First-principles data

- HgCd<sub>2</sub>STe<sub>2</sub> (#119): r2SCAN atomic volume 31.8 Å³/atom
- HgP<sub>2</sub> (#33): PET-OMat-S (machine-learned potential) Hill shear modulus 27.05 GPa, E<sub>VRH</sub> 69.50 GPa, ν<sub>H</sub> 0.284, longitudinal wave velocity of the polycrystalline aggregate 3.841 km s⁻¹, aggregate shear-wave velocity V<sub>S</sub> 2.108 km s⁻¹, θ<sub>D</sub>^el 243.0 K
- CaB2SiO6 (R-3): LDA electron band mass 1.70 m_0
- InAlCu<sub>2</sub>Se<sub>4</sub> (#82): r2SCAN ρ 5.265 g/cc, mean nearest-neighbour (NN) spacing 2.439 Å, unit-cell parameter a 5.698 Å, unit-cell parameter c 11.36 Å, mean In–neighbor distance (4 nearest neighbors) 2.607 Å, mean Al–neighbor distance (4 nearest neighbors) 2.411 Å